{"compound": "SrPt2Ge", "space_group": "P63/mmc, No. 194", "system": "(10-10) slab, d_slab = 7.5 Å", "method": "HSE06", "remark": "doubtful", "electronic density of states near the Fermi level (within about 0.2 eV) [states/eV per atom]": 0.393}
{"compound": "Mo4Rh5Zn", "space_group": "P4/mmm", "system": "(101) surface, 10.8 Å film", "method": "HSE06", "electronic density of states near the Fermi level (within about 0.2 eV) [states/eV per atom]": 0.517}
{"compound": "SrCaAg", "space_group": "I4mm, No. 107", "system": "(100) slab, d_slab = 7.6 Å", "method": "PBEsol", "remark": "doubtful: the cells may differ in a second way, such as a distortion that only some of them made, so their differences needn't come from the stated change", "electronic density of states near the Fermi level (within about 0.2 eV) [states/eV per atom]": 0.795}
{"compound": "MgYPd", "space_group": "P-62m, No. 189", "system": "(10-10) slab, d_slab = 6.4 Å", "method": "GAM", "electronic density of states near the Fermi level (within about 0.2 eV) [states/eV per atom]": 0.892}
{"compound": "Sr3In4Ga2", "space_group": "C2/m, No. 12", "system": "(010) slab, d_slab = 7.3 Å", "method": "optB88-vdW", "electronic density of states near the Fermi level (within about 0.2 eV) [states/eV per atom]": 0.706}
{"compound": "Pd8Zn3P2", "space_group": "Cmmm, No. 65", "system": "(110) slab, d_slab = 13.0 Å", "method": "BEEF-vdW", "electronic density of states near the Fermi level (within about 0.2 eV) [states/eV per atom]": 0.300}
{"compound": "Y2Pt6Si", "space_group": "C2/m, No. 12", "method": "PBEsol", "electronic density of states near the Fermi level (within about 0.2 eV) [states/eV per atom]": 0.383, "Hill-averaged shear modulus GH [GPa]": 62.47, "polycrystalline Young's modulus (Hill) [GPa]": 168.6, "Poisson's ratio νH in the Hill approximation": 0.349, "longitudinal sound velocity vl (polycrystalline) [km/s]": 4.284, "transverse elastic wave velocity in the polycrystal [km/s]": 2.063}
{"compound": "Zr3Ga3Al", "space_group": "C2/m, No. 12", "system": "(001) slab, d_slab = 12.6 Å", "method": "r2SCAN", "electronic density of states near the Fermi level (within about 0.2 eV) [states/eV per atom]": 0.510}
{"compound": "V2Pd", "space_group": "P4/nmm, No. 129", "method": "r2SCAN", "electronic density of states near the Fermi level (within about 0.2 eV) [states/eV per atom]": 0.871}
{"compound": "Ti6Ni2N", "space_group": "C2/m, No. 12", "system": "(100) slab, d_slab = 10.1 Å", "method": "HSE06", "remark": "doubtful: the k-mesh, or the interpolation on it, may be too coarse", "electronic density of states near the Fermi level (within about 0.2 eV) [states/eV per atom]": 0.609}
{"compound": "V4W3Cr", "space_group": "P4/mmm", "system": "(110) surface, 4.3 Å film", "method": "HISS", "electronic density of states near the Fermi level (within about 0.2 eV) [states/eV per atom]": 1.056}
{"compound": "Y5InTe4", "system": "slab model of the (001) surface, slab thickness of about 9 Å, indexed in the ordered cell, In atoms nearest the surface replaced with Ga", "method": "PBEsol", "electronic density of states near the Fermi level (within about 0.2 eV) [states/eV per atom]": 0.403}
{"compound": "SiSn", "space_group": "Fmmm, No. 69", "method": "rev-vdW-DF2", "electronic density of states near the Fermi level (within about 0.2 eV) [states/eV per atom]": 0.089}
{"compound": "MgSc3Au2", "space_group": "P4/mmm", "method": "HSE06", "electronic density of states near the Fermi level (within about 0.2 eV) [states/eV per atom]": 0.561}
{"compound": "TaNbCrFe", "space_group": "P4mm, No. 99", "system": "(110) slab, d_slab = 8.6 Å", "method": "PBEsol", "electronic density of states near the Fermi level (within about 0.2 eV) [states/eV per atom]": 0.874, "spin polarisation near the Fermi level [%]": -18.82, "largest local spin magnetic moment μ_spin [μB]": 1.194}
{"compound": "VCu2", "space_group": "P6/mmm", "system": "(10-10) surface, 14.3 Å film", "method": "rev-vdW-DF2", "electronic density of states near the Fermi level (within about 0.2 eV) [states/eV per atom]": 0.815}
{"compound": "Fe5Co3", "space_group": "I4/mmm", "system": "(100) surface, 7.9 Å film", "method": "HISS", "remark": "doubtful: the cells may be in different spin or electronic states, so their differences needn't come from the stated change", "electronic density of states near the Fermi level (within about 0.2 eV) [states/eV per atom]": 0.139, "spin polarisation near the Fermi level [%]": 63.93}
{"compound": "C40 TiSi2", "space_group": "P6222, No. 180", "method": "r2SCAN-L", "electronic density of states near the Fermi level (within about 0.2 eV) [states/eV per atom]": 0.417}
{"compound": "Y4Zn3Sn", "space_group": "R-3m, No. 166", "system": "(10-10) slab, d_slab = 5.8 Å", "method": "HSEsol", "electronic density of states near the Fermi level (within about 0.2 eV) [states/eV per atom]": 0.714}
{"compound": "Ti6In2N", "space_group": "P-3m1, No. 164", "system": "(10-10) slab, d_slab = 10.2 Å", "method": "HSE12s", "electronic density of states near the Fermi level (within about 0.2 eV) [states/eV per atom]": 0.853}
{"compound": "Mg3Sc4Hf", "space_group": "P4/mmm, No. 123", "system": "(110) slab, d_slab = 6.8 Å", "method": "optB88-vdW", "electronic density of states near the Fermi level (within about 0.2 eV) [states/eV per atom]": 1.501}
{"compound": "LaYPt2", "space_group": "Amm2, No. 38", "system": "(110) slab, d_slab = 10.2 Å", "method": "WC", "electronic density of states near the Fermi level (within about 0.2 eV) [states/eV per atom]": 0.807}
{"compound": "SrCa4Ag2", "space_group": "P21/m, No. 11", "system": "(001) slab, d_slab = 8.2 Å", "method": "PBEsol", "remark": "doubtful", "electronic density of states near the Fermi level (within about 0.2 eV) [states/eV per atom]": 0.713}
{"compound": "Ti2GaN", "space_group": "R3m, No. 160", "system": "(11-20) slab, d_slab = 7.4 Å", "method": "r2SCAN", "electronic density of states near the Fermi level (within about 0.2 eV) [states/eV per atom]": 0.704}
{"compound": "MnO2", "system": "slab model of the (001) surface, t ≈ 10 Å, outermost O atoms replaced with Se", "method": "BEEF-vdW", "electronic density of states near the Fermi level (within about 0.2 eV) [states/eV per atom]": 0.392, "spin polarisation near the Fermi level [%]": 12.99, "largest local spin magnetic moment μ_spin [μB]": 2.903}
{"compound": "RuCu2Al6", "space_group": "P-3m1, No. 164", "system": "(10-11) slab, d_slab = 9.9 Å", "method": "vdW-DF3-opt2", "electronic density of states near the Fermi level (within about 0.2 eV) [states/eV per atom]": 0.498}
{"compound": "SrRh2SiAs", "space_group": "I4mm, No. 107", "system": "(100) slab, d_slab = 6.2 Å", "method": "MS-B86bl", "electronic density of states near the Fermi level (within about 0.2 eV) [states/eV per atom]": 0.499}
{"compound": "SrCaPtAu", "space_group": "F-43m", "system": "(110) surface, 10.2 Å film", "method": "PBEsol", "remark": "doubtful", "electronic density of states near the Fermi level (within about 0.2 eV) [states/eV per atom]": 0.469}
{"compound": "Rh2B", "space_group": "Pnnm, No. 58", "system": "(001) slab, d_slab = 4.7 Å", "method": "rev-vdW-DF2", "electronic density of states near the Fermi level (within about 0.2 eV) [states/eV per atom]": 1.524}
{"compound": "TaV3Ga2C2", "space_group": "P3m1, No. 156", "system": "(11-20) slab, d_slab = 7.4 Å", "method": "HSE06", "electronic density of states near the Fermi level (within about 0.2 eV) [states/eV per atom]": 0.437}
{"compound": "AuBi2Sb", "space_group": "R-3m, No. 166", "method": "r2SCAN-L", "electronic density of states near the Fermi level (within about 0.2 eV) [states/eV per atom]": 0.480, "Fermi velocity averaged over the Fermi surface [10⁵ m/s]": 11.53}
{"compound": "CaTi2Ir2", "space_group": "I4/mmm", "method": "TASK", "electronic density of states near the Fermi level (within about 0.2 eV) [states/eV per atom]": 0.738}